DFT results

DFT (r2SCAN) run on AlN [F-43m], cleavage on the (100) plane, cut between atomic planes 1.09 Å apart, with N outermost on one side and Al on the other finished: decohesion stress at 1.05 Å opening without atomic relaxation = 70.9 GPa, decohesion stress at 1.4 Å opening without atomic relaxation = 42.0 GPa, decohesion stress at 1.9 Å opening without atomic relaxation = 14.4 GPa, decohesion stress at 2.6 Å opening without atomic relaxation = 7.47 GPa, decohesion stress at 3.6 Å opening without atomic relaxation = 1.06 GPa
DFT (r2SCAN) run on CaF2 [Fm-3m], cleavage along the (100) plane, fluorite-type structure, a cut that shares one atomic plane's atoms between the two sides, with F outermost on both sides (remark: this cut was chosen for its relaxed work, and a flat one may break fewer bonds) finished: decohesion stress at 1.4 Å opening without atomic relaxation = 9.96 GPa, decohesion stress at 1.9 Å opening without atomic relaxation = 5.14 GPa, decohesion stress at 2.6 Å opening without atomic relaxation = 1.96 GPa, decohesion stress at 3.6 Å opening without atomic relaxation = 0.52 GPa
DFT (r2SCAN) run on Ti [P63/mmc], cleavage along the (10-11) plane, cut between atomic planes 1.86 Å apart (remark: in r2SCAN the structure is unstable, or nearly so, even before it's strained; r2SCAN probably overstates the clean faces' magnetism) finished: decohesion stress at 1.4 Å opening without atomic relaxation = 17.2 GPa, decohesion stress at 1.9 Å opening without atomic relaxation = 12.6 GPa, decohesion stress at 2.6 Å opening without atomic relaxation = 6.85 GPa, decohesion stress at 3.6 Å opening without atomic relaxation = 1.91 GPa
DFT (r2SCAN) run on Ru [P63/mmc], cleavage through a sheet of In on Ru sites in the (0001) plane, 3.95 In per nm² or 1 per 4 primitive cells of the plane, neutral cell, cut between atomic planes 2.13 Å apart (remark: r2SCAN probably overstates the clean faces' magnetism) finished: decohesion stress at 2.2 Å opening without atomic relaxation = 6.00 GPa
DFT (r2SCAN) run on VAl3 [I4/mmm], cleavage along the (100) plane, D022 structure, cut between atomic planes 1.87 Å apart, with V and Al outermost on both sides (remark: r2SCAN probably overstates the clean faces' magnetism) finished: decohesion stress at 0.15 Å opening without atomic relaxation = 14.2 GPa, decohesion stress at 0.3 Å opening without atomic relaxation = 23.6 GPa, decohesion stress at 0.45 Å opening without atomic relaxation = 29.0 GPa, decohesion stress at 0.49 Å opening without atomic relaxation = 29.0 GPa, decohesion stress at 0.6 Å opening without atomic relaxation = 28.0 GPa, decohesion stress at 0.8 Å opening without atomic relaxation = 23.6 GPa
DFT (r2SCAN) run on BaZrO3 [Pm-3m], cleavage along the (100) plane, cubic perovskite structure, cut between atomic planes 2.10 Å apart, with Zr and O outermost on one side and Ba and O on the other finished: decohesion stress at 1.4 Å opening without atomic relaxation = 8.36 GPa, decohesion stress at 1.9 Å opening without atomic relaxation = 4.42 GPa, decohesion stress at 2.6 Å opening without atomic relaxation = 1.69 GPa, decohesion stress at 3.6 Å opening without atomic relaxation = 0.40 GPa
DFT (r2SCAN) run on Si [Fd-3m], decohesion at a (111) layer of germanium atoms substituting for silicon, 3.9 Ge per nm² or 1 per 2 primitive cells of the plane, neutral cell, cut between atomic planes 2.36 Å apart finished: decohesion stress at 0.25 Å opening without atomic relaxation = 16.6 GPa, decohesion stress at 0.45 Å opening without atomic relaxation = 20.9 GPa, decohesion stress at 0.6 Å opening without atomic relaxation = 21.5 GPa, decohesion stress at 0.65 Å opening without atomic relaxation = 21.5 GPa, decohesion stress at 0.9 Å opening without atomic relaxation = 19.9 GPa, decohesion stress at 1.4 Å opening without atomic relaxation = 13.2 GPa
DFT (r2SCAN) run on FeAl [Pm-3m], cleavage along the (211) plane, cut between atomic planes 1.16 Å apart, with Fe and Al outermost on both sides (remark: a lower, probably false magnetic state was set aside) finished: decohesion stress at 1.4 Å opening without atomic relaxation = 23.2 GPa, decohesion stress at 1.9 Å opening without atomic relaxation = 13.5 GPa, decohesion stress at 2.6 Å opening without atomic relaxation = 5.29 GPa, decohesion stress at 3.6 Å opening without atomic relaxation = 1.29 GPa
DFT (r2SCAN) run on Rh [Fm-3m], (111) cleavage through a layer of interstitial B, 4.0 B per nm² or 1 per 4 primitive cells of the plane, neutral cell, cut between atomic planes 2.19 Å apart (remark: r2SCAN probably overstates the clean faces' magnetism) finished: decohesion stress at 0.25 Å opening without atomic relaxation = 26.9 GPa, decohesion stress at 0.45 Å opening without atomic relaxation = 33.2 GPa, decohesion stress at 0.53 Å opening without atomic relaxation = 33.6 GPa, decohesion stress at 0.65 Å opening without atomic relaxation = 32.8 GPa, decohesion stress at 0.9 Å opening without atomic relaxation = 28.1 GPa, decohesion stress at 1.4 Å opening without atomic relaxation = 16.0 GPa
DFT (r2SCAN) run on TiSi [Pnma], cleavage along the (010) plane, FeB-type structure, axes b < c < a, cut between atomic planes 1.82 Å apart, with Ti and Si outermost on both sides finished: decohesion stress at 1.4 Å opening without atomic relaxation = 14.0 GPa, decohesion stress at 1.9 Å opening without atomic relaxation = 6.68 GPa, decohesion stress at 2.6 Å opening without atomic relaxation = 2.73 GPa, decohesion stress at 3.6 Å opening without atomic relaxation = 0.80 GPa
DFT (r2SCAN) run on Ir [Fm-3m], (111) cleavage through a layer of interstitial O, 3.91 O per nm² or 1 per 4 primitive cells of the plane, neutral cell, cut between atomic planes 2.22 Å apart finished: decohesion stress at 0.25 Å opening without atomic relaxation = 27.9 GPa, decohesion stress at 0.36 Å opening without atomic relaxation = 29.8 GPa, decohesion stress at 0.45 Å opening without atomic relaxation = 29.2 GPa, decohesion stress at 0.65 Å opening without atomic relaxation = 24.7 GPa, decohesion stress at 0.9 Å opening without atomic relaxation = 18.0 GPa, decohesion stress at 1.4 Å opening without atomic relaxation = 8.70 GPa
DFT (r2SCAN) run on Cu [Fm-3m], decohesion at a (111) layer of tin atoms substituting for copper, 9.04 Sn per nm² or 1 per 2 primitive cells of the plane, neutral cell, cut between atomic planes 2.06 Å apart (remark: the guests by themselves already part the crystal) finished: decohesion stress at 2.2 Å opening without atomic relaxation = 1.95 GPa
DFT (r2SCAN) run on SrO [Fm-3m], cleavage on the (211) plane, cut between atomic planes 1.05 Å apart, with Sr and O outermost on both sides finished: decohesion stress at 1.05 Å opening without atomic relaxation = 22.5 GPa, decohesion stress at 1.4 Å opening without atomic relaxation = 19.8 GPa, decohesion stress at 1.9 Å opening without atomic relaxation = 14.7 GPa, decohesion stress at 2.6 Å opening without atomic relaxation = 8.66 GPa, decohesion stress at 3.6 Å opening without atomic relaxation = 3.22 GPa